DFT results

1. B2AlAs3 in P3m1: GGA-PBEsol mass per unit volume 4.631 g/cc, average nearest-neighbor distance ⟨d_NN⟩ 2.151 angstrom, unit-cell edge length a 3.538 angstrom, cell length c 18.09 angstrom, first-shell ⟨d⟩ at the As site 2.175 angstrom
2. monoclinic PTaBr8 in P2/m: PBE+D3(BJ) mass per unit volume 4.892 g/cc, average nearest-neighbor distance ⟨d_NN⟩ 2.489 angstrom, unit-cell edge length a 5.965 angstrom, b lattice parameter 7.338 angstrom, cell length c 6.612 angstrom, lattice parameter β (conventional cell) 93.29 °
3. cubic PrYAl4 in F-43m: GGA-PBE mass per unit volume 4.470 g/cc, average nearest-neighbor distance ⟨d_NN⟩ 2.969 angstrom, unit-cell edge length a 7.947 angstrom, average Pr-site bond length (16 nearest neighbors) 3.331 angstrom
4. cubic AlN (aluminium nitride) in Pa-3: GGA-PBEsol mass per unit volume 3.400 g/cc, average nearest-neighbor distance ⟨d_NN⟩ 1.832 angstrom, unit-cell edge length a 5.430 angstrom, average N-site bond length (4 nearest neighbors) 1.933 angstrom; vs lab value: AlN (hexagonal, P63mc): density 3.26 g/cm³ (theoretical)
5. GeO2 in C2221: GGA-PBEsol mass per unit volume 3.548 g/cc, average nearest-neighbor distance ⟨d_NN⟩ 1.739 angstrom, unit-cell edge length a 5.034 angstrom, b lattice parameter 9.021 angstrom, cell length c 8.625 angstrom, average Ge-site bond length (4 nearest neighbors) 1.747 angstrom; vs lab value: GeO2 (rutile, P42/mnm): density 6.26 g/cm³ (X-ray)
6. orthorhombic NaLiCu2S2 in Immm: GGA-PBEsol mass per unit volume 2.776 g/cc, average nearest-neighbor distance ⟨d_NN⟩ 2.269 angstrom, unit-cell edge length a 5.264 angstrom, b lattice parameter 9.796 angstrom, cell length c 10.26 angstrom, first-shell ⟨d⟩ at the S site 2.347 angstrom
7. Cs2HfCl3I3 in R3m: GGA-PBEsol mass per unit volume 4.488 g/cc, average nearest-neighbor distance ⟨d_NN⟩ 2.884 angstrom, unit-cell edge length a 7.973 angstrom, cell length c 18.77 angstrom, average Hf-site bond length (3 nearest neighbors) 2.416 angstrom
8. orthorhombic WNbMo2 in Imm2: GGA-PBEsol mass per unit volume 12.24 g/cc, average nearest-neighbor distance ⟨d_NN⟩ 2.730 angstrom, unit-cell edge length a 3.164 angstrom, b lattice parameter 4.474 angstrom, cell length c 8.987 angstrom, average W-site bond length (14 nearest neighbors) 2.926 angstrom
9. Cd2BeSeTe2 in P3m1: GGA-PBE mass per unit volume 5.391 g/cc, average nearest-neighbor distance ⟨d_NN⟩ 2.548 angstrom, unit-cell edge length a 4.335 angstrom, cell length c 10.75 angstrom, average Be-site bond length (4 nearest neighbors) 2.509 angstrom
10. hexagonal Ta3RuC2 in P63/mmc: GGA-PBEsol mass per unit volume 14.54 g/cc, average nearest-neighbor distance ⟨d_NN⟩ 2.265 angstrom, unit-cell edge length a 3.094 angstrom, cell length c 18.41 angstrom, average Ru-site bond length (12 nearest neighbors) 2.913 angstrom
11. orthorhombic Cd2HgTe3 in C2221: GGA-PBE mass per unit volume 6.137 g/cc, average nearest-neighbor distance ⟨d_NN⟩ 2.869 angstrom, unit-cell edge length a 6.628 angstrom, b lattice parameter 19.89 angstrom, cell length c 6.634 angstrom
12. tetragonal HoOs2Sn2 in I4/mmm: GGA-PBEsol mass per unit volume 12.33 g/cc, average nearest-neighbor distance ⟨d_NN⟩ 2.746 angstrom, unit-cell edge length a 4.404 angstrom, cell length c 10.87 angstrom, average Os-site bond length (4 nearest neighbors) 2.582 angstrom